First-principles data

DFT-r2SCAN gives EuRu2As2 (No. 139) a shear modulus μ of 49.7 GPa.